Simulation summary

DFT-LDA gives Cd2B (space group #164) an electronic density of states near the Fermi level (within about 0.2 eV) of 0.283 states/eV per atom. SevenNet-0 (machine-learned potential) gives ZnBiTe (space group #31) (remark: doubtful: it relaxed to a cell whose proportions differ from the given one's by over 8%; without LO-TO splitting) a highest-frequency Γ mode without LO–TO splitting of 117 1/cm. mBEEF gives TaCoSi (space group #63) (remark: doubtful: it includes the strain energy of another functional's geometry) a ΔEf of -0.57 eV/atom. r2SCAN meta-GGA gives Li2SnGeSe2S2 (space group Fmm2) a directional harmonic mean hole mass ⟨1/mh*⟩⁻¹ of 0.539 m_e. DFT-LDA predicts that InAl3AsSb3 (space group #6) has a volume of 28.1 Å³/atom. EAM (force field) gives TaNi5 (space group #216) (+1.2% uniaxial strain along [111]) a minimum optical phonon frequency ω_min at the Γ point (imaginary modes negative) of -27.83 1/cm. r2SCAN+D3(BJ) gives RbPt2Se3 (space group #166) a minimum optical phonon frequency ω_min at the Γ point (imaginary modes negative) of 44.39 1/cm. DFT (PBEsol) gives TaVSi2As2 (space group P4mm) a compression modulus of 167 GPa.